First-principles data

DFT (LDA) run on MgTiO3 (C2/m), neutral O vacancy (5-fold site), 30-atom cell, from the pure elements (remark: doubtful: it includes the strain energy of another functional's geometry) finished: E_form = 6.5 eV